Na4SnSe4 [P-421c]
functional: r²SCAN+rVV10
minimum optical phonon frequency at q = 0: 42 1/cm
highest zone-centre vibrational frequency including the LO shift: 253 1/cm
reciprocal effective permittivity for polarons (1/ε∞ − 1/ε0): 0.1036